When Cs$_3$HSe$_2$O$_8$ in C2/m is calculated with HSE, the computed E$_{gap}$ is 6.11 eV.